We ran GGA-PBEsol on ordered Hg0.5Zn0.5Te (R3m, rhombohedral) ((0001)-plane biaxial strain: -1.2%) and found that its strain-induced change in total energy is 2.395 meV per atom and its mean in-plane stress (negative in compression) is -1.006 GPa.
We ran r²SCAN on Ge11Pb5 (P3m1, trigonal) (+3% biaxial (0001) strain at constant perpendicular cell length) (remark: doubtful) and found that its strain-induced change in total energy is 16.46 meV per atom.
When TiBiFe2O6 (R3) (+0.8% uniaxial strain along [1-100]) is calculated with PET-OMat-S (machine-learned potential) (remark: not the ground state), the strain-induced change in total energy is 0.321 meV per atom and the σ_uniaxial (tensile > 0) is 1.108 GPa.
We ran rev-vdW-DF2 on O5Pb2SnZn (P3m1, trigonal) (+1.6% biaxial (0001) strain at constant perpendicular cell length) and found that its strain-induced change in total energy is 5.274 meV per atom and its mean in-plane stress (negative in compression) is 3.501 GPa.